Crystal; Case; Theory; Remark; Standard deviation of the whole ESR pattern from In, Ga and H hyperfine splittings [mT]; Standard deviation of the whole ESR pattern from In, Ga and H hyperfine splittings (without the nucleus that adds most) [mT]; Participation ratio of the spin (as a share of a cell of about 170 atoms)
amorphous InGaZnO4 quenched at 3 K/ps; "O vacancy (charge +1; the missing O was bonded to 2 Ga and 1 Zn; nearest metals Ga at 1.6 Å, Zn at 1.7 Å, Ga at 2.1 Å, Zn at 3.6 Å and Zn at 3.6 Å)"; LAK on r2SCAN geometries; "not checked against measurements; a learned potential made the glass; this form is never the stable one in HSE06"; 59.1; 6.4; 0.047